{"formula": "gas-phase reaction SeMe(OtBu) → SeMe + OtBu", "xc": "PBE0-D3(BJ)", "Se-O distance to the leaving ligand in the reactant [Å]": 1.798, "total Wiberg-Mayer bond order to the leaving ligand": 0.87, "relaxed force constant of the bond that breaks [N/m]": 334, "Bader charge on the leaving ligand in the reactant [e]": -0.48, "electronic dissociation energy to unrelaxed fragments [kJ/mol]": 244}